Task: estimate the GGA-PBEsol result for TaSiGe (space group P3₂12).
Answer: volume 15.0 Å³/atom

Q: What does r2SCAN+D3(BJ)-ATM give for Ba₂La₂O₂SeS₂ (space group C2/m) (remark: doubtful: it includes the strain energy of another functional's geometry)?
A: The energy of formation is -2.86 eV/atom.

Task: estimate the GGA-PBEsol result for Ga₂Al₂N₃Sb (space group Cmm2).
Answer: energy of formation -0.25 eV/atom

Q: What does GGA-PBEsol give for KAlS₂ (space group I4̄m2)?
A: The lowest optical phonon at the zone centre (negative if imaginary) is 110.1 cm⁻¹, the mean electronic relative permittivity is 4.372, the long-wavelength refractive index (mean over directions) is 2.091 and the birefringence (extraordinary less ordinary index) is -0.105.

Q: What does r²SCAN give for ordered Cs₀.₅Na₀.₅H (space group R3m)?
A: The density is 2.985 g/cm³, the mean distance to the nearest neighbour is 2.704 Å, the lattice constant a is 3.838 Å, the lattice constant c is 20.66 Å and the mean distance from the Na site to its 6 nearest neighbours is 2.604 Å.

Task: estimate the HSE result for Heusler FeCo₂Ga ((001) in-plane biaxial strain of +1.6%).
Answer: density of states within about 0.2 eV of the Fermi level 0.572 states/eV per atom, spin polarisation near the Fermi level -57.58 %, largest spin moment on one atom 3.264 μB, energy relative to the unstrained cell 3.202 meV/atom and mean in-plane stress, positive in tension 3.800 GPa

Q: What does r²SCAN give for β-AgMgSb?
A: The density of states within about 0.4 eV of the Fermi level is 0.310 states/eV per atom.

Task: estimate the optB88-vdW result for Ru2Si (space group Fm-3m) (remark: without LO-TO splitting).
Answer: top optical phonon 378 cm-1

Q: What does HSE12s give for Ca₂Rh₃As (space group R3̄m) ((0001) in-plane biaxial strain of +0.5%)?
A: The calculated band gap is 0.00 eV.

Task: estimate the rVV10 result for TaO₂At (space group Cmcm).
Answer: lowest optical phonon at the zone centre (negative if imaginary) 36.34 cm⁻¹

Q: What does GGA-PBEsol give for Na₂Li₂SnO₄ (space group C2/m) (ε_[100] = +3%, uniaxial) (remark: without LO-TO splitting)?
A: The top optical phonon is 583 cm-1.

Task: estimate the MACE-MPA-0 (machine-learned potential) result for ScMn₂Si₂ (space group I4/mmm) (at the lattice parameters of DyMn₂Si₂) (remark: without LO-TO splitting).
Answer: top optical phonon 351 cm-1

Task: estimate the r²SCAN result for Y₃SbBi₂ (space group P3̄m1).
Answer: lattice constant a 4.440 Å, lattice constant c 10.90 Å, density 7.194 g/cm³ and mean distance to the nearest neighbour 3.134 Å

Q: What does WC give for MnCo (space group Pmma) ((001) in-plane biaxial strain of -0.5%)?
A: The density of states within about 0.2 eV of the Fermi level is 0.938 states/eV per atom and the mean Fermi velocity is 2.880 10⁵ m/s.

Task: estimate the HSE result for SnHfSi₂O₈ (space group Cmm2).
Answer: bulk modulus 247 GPa

Task: estimate the HISS result for PdAuIn₂ (space group P4/mmm).
Answer: density of states within about 0.2 eV of the Fermi level 0.241 states/eV per atom and mean Fermi velocity 10.95 10⁵ m/s